First-principles data

r2SCAN+rVV10 predicts that a surface O atom (bonded to H and 2 Hf, and to Mg of the adsorbate; 0.2 Å above the adsorbate-free surface's top heavy atom) beside the adsorbed product of the step O-H* + MgCp2 → O-Mg(C5H5)* + CpH on hydroxylated (001) face of monoclinic-phase HfO2 bearing 7.6 bridging OH groups per square nanometer (at a coverage of 0.95/nm²) (remark: the product may have lower forms) has a bond distance R(O–H) of 0.96 Å, a minimum O–Hf bond length of 2.18 Å, a d_max(O–Hf) of 2.37 Å and a r(O_surf–Mg_ads) of 2.03 Å. r2SCAN+rVV10 gives a surface O atom (bonded to H and Sn, and to Ga of the adsorbate; 0.1 Å above the adsorbate-free surface's top heavy atom; one of 2 alike) beside the adsorbed product of the step O-H* + O-GaEt2* → (O)2GaEt* + C2H6 (earlier: GaEt3 binds at O-H and loses Et as C2H6) on hydroxylated rutile SnO2(110), with 4.7 terminal OH and 4.7 bridging OH per nm² (coverage 0.78 per nm²) (remark: the product may have lower forms) a bond distance R(O–H) of 0.97 Å, a bond distance R(O–Sn) of 2.08 Å and a r(O_surf–Ga_ads) of 2.04 Å. r2SCAN+rVV10 predicts that an O atom (in C5H8InO3; bonded to H and In, and to In of the surface; donating an H bond to O) of the adsorbed product of the step O-In(acac)2* + H2O → O-In(OH)(acac)* + Hacac (earlier: In(acac)3 binds at O-H and loses acac as Hacac) on a-InGaZnO4 (6.9 OH/nm²) (at a coverage of 0.86/nm²) (remark: one small patch, and a learned potential made the glass; the surface is metastable, as it has a lower form; the product may have lower forms) has a bond distance R(O–H) of 0.97 Å, a bond distance R(O–In) of 2.14 Å, a length of the O-In bond to the substrate of 2.18 Å, a d(H···O) of the donated H-bond of 1.97 Å and a height along the surface normal, measured from the adsorbate-free slab's topmost heavy atom of 0.6 Å. r2SCAN+rVV10 gives an O atom (bonded to H and C, and to Ga of the surface; donating an H bond to O) of intact adsorbed hexafluoroacetylacetone (enol) on clean β-Ga2O3(010) surface (at a coverage of 0.73/nm²) (remark: the surface is metastable, as it has a lower form; at best metastable, as a reacted form is lower; a bond of the surface opens) a bond distance R(O–H) of 1.07 Å, a bond distance R(O–C) of 1.37 Å, a length of the O-Ga bond to the substrate of 2.02 Å, a d(H···O) of the donated H-bond of 1.37 Å and a height along the surface normal, measured from the adsorbate-free slab's topmost heavy atom of 1.6 Å. r2SCAN+rVV10 gives a surface O atom (bonded to H and Al, and to Al of the adsorbate; donating an H bond to O; level with the adsorbate-free surface's top heavy atom) beside intact adsorbed AlMe3 on AlN(10-10) with one OH adsorbed at each top-layer Al site and one H at each top-layer N site (at a coverage of 1.08/nm²) (remark: the surface is metastable, as it has a lower form) a bond distance R(O–H) of 1.00 Å, a bond distance R(O–Al) of 1.77 Å, a r(O_surf–Al_ads) of 1.91 Å and a d(H···O) of the donated H-bond of 1.66 Å. r2SCAN+rVV10 gives a surface O atom (bonded to H and 3 Zn; level with the adsorbate-free surface's top heavy atom) beside reacted HCOOH (split into CHO2 (on Zn) and H (on O)) on bare wurtzite ZnO(10-10) (coverage 0.75 per nm²) (remark: other products may be lower) a bond distance R(O–H) of 0.96 Å, a minimum O–Zn bond length of 2.02 Å and a d_max(O–Zn) of 2.07 Å. r2SCAN+rVV10 gives a surface O atom (bonded to H and Zr, and to Hf of the adsorbate; donating an H bond to O; 0.9 Å above the adsorbate-free surface's top heavy atom) beside reacted Hf(NEt2)4 (turned into C16H41HfN4 (with H from the slab, on O)) on hydroxylated (-111) face of monoclinic-phase ZrO2 bearing 4.5 bridging OH groups per square nanometer (at a coverage of 0.56/nm²) (remark: other products may be lower) a bond distance R(O–H) of 0.97 Å, a bond distance R(O–Zr) of 2.18 Å, a r(O_surf–Hf_ads) of 2.16 Å and a d(H···O) of the donated H-bond of 1.91 Å. r2SCAN+rVV10 gives a surface O atom (bonded to H and 2 Al, and to Ga of the adsorbate; 0.1 Å above the adsorbate-free surface's top heavy atom) beside the adsorbed product of the step O-H* + O-GaEt2* → (O)2GaEt* + C2H6 (earlier: GaEt3 binds at O-H and loses Et as C2H6) on hydroxylated α-Al2O3(0001), with 15.3 bridging OH per nm² (coverage 0.73 per nm²) (remark: the product may have lower forms) a bond distance R(O–H) of 0.96 Å, a minimum O–Al bond length of 1.88 Å, a d_max(O–Al) of 2.08 Å and a r(O_surf–Ga_ads) of 2.04 Å.